* KPN₂ (Fd-3m, no. 227): GGA-PBEsol lowest zone-centre optic mode frequency (negative when imaginary) -243.2 1/cm, mean high-frequency relative permittivity 4.205, mean long-wavelength refractive index 2.051, birefringence (n_e − n_o) 0.000